DFT results

Au1 Cu1 I6 Rb2 (I4/mmm) by DFT-HSE06 -> a-axis lattice constant 8.294 Å, unit cell dimension c 12.14 Å, D<sub>calc</sub> 4.741 g/cm3, nearest-neighbor distance averaged over all atoms 2.901 Å, average distance between each I atom and its closest neighbour 2.587 Å